Q: What does the Bethe-Salpeter equation for an X-ray absorption spectrum (on r2SCAN's bands) give for zirconium nitride fluoride (No. 14)?
A: The BSE absorption cross-section at the first N K-edge peak is 1.70 Mb.

Task: estimate the the Bethe-Salpeter equation for an X-ray absorption spectrum (on r2SCAN's bands) result for Ga$_2$MgSiN$_4$ (No. 31) (element: N, site: N2) (remark: at one of N's 3 sites).
Answer: BSE absorption cross-section at the first N K-edge peak 2.92 Mb